First-principles data

[r2SCAN with semicore states] amorphous InGaZnO4 (cooled at 3 K/ps), O atom (bonded to 1 In, 1 Ga and 2 Zn at 1.90 to 2.25 Å), defect-free, quenched sample 2 (remark: such values missed their lab check; a learned potential made the glass): electric quadrupole coupling constant C_Q of the O-17 nucleus = -2.45 MHz